Calculations on WMoIrAg (Pmm2) with DFT-PBE yield an E_f of 0.21 eV/atom.
With DFT-r2SCAN, we obtain for TaNbW2 (P4/mmm) an E_f of -0.06 eV/atom.
With DFT-PBEsol, we obtain for L12 PdCu3 (Pm-3m) an E_f of -0.10 eV/atom.
With DFT-PBEsol, we obtain for CdSnS2 (P-6m2) an E_f of -0.40 eV/atom.
Calculations on Mo2GeSi (Fm-3m) with SevenNet-0 (machine-learned potential) yield an E_f of -0.38 eV/atom.
With DFT-PBEsol, we obtain for SnHgS2 (P-4m2) an E_f of -0.12 eV/atom.
With DFT-PBEsol, we obtain for WTaGe2Si2 (P4mm) an E_f of -0.30 eV/atom.
Calculations on InAl2P2Sb (I-4m2) with RPBE yield an E_f of -0.32 eV/atom.